* monoclinic HfO₂ (P2₁/c, monoclinic), Sr–Y defect pair (Sr_Hf–Y_Hf): DFT-HSE06 (remark: the host may rearrange around Sr_Hf–Y_Hf(0); the host may rearrange around Sr_Hf–Y_Hf(-1)) (0/-) thermodynamic transition level above the valence band edge 0.66 eV, (0/-) thermodynamic transition level below the conduction band edge 5.03 eV
* monoclinic Ag₅Hg₄P₈Cl₅ (C2/m, monoclinic), (001)-oriented surface, terminated by half a layer of Ag over 2 Cl: DFT-r2SCAN outward displacement of the outermost Ag atoms relative to the slab centre -0.42 Å